{"formula": "adsorbed H2O on Mo(111)", "xc": "rev-vdW-DF2", "nearest-neighbour O_ads–Mo_surf distance [Å]": 2.31, "longest O–H bond in the adsorbed species [Å]": 0.99}